Computed values

Within r2SCAN, Mg+Hf co-substituted AlN in the zinc blende structure (cation site fractions: Mg 25%, Hf 25%) (σ = 0, single SQS configuration, Al24Mg12Hf12N48) (remark: not checked against measurements) is found to have a ΔE relative to wurtzite of 36.8 meV per formula unit.

A pair of substitutional Mn and Si atoms on the Cu sublattice of copper (space group Fm-3m, no. 225) (separated by 4.40 Å, their lattice sites by 4.37 Å, 2 host atoms adjacent to both, 108-site supercell) was studied in r2SCAN, where its magnetic moment on the Mn atom equals 3.92 μ_B and its magnetic moment on the Si atom equals 0.00 μ_B.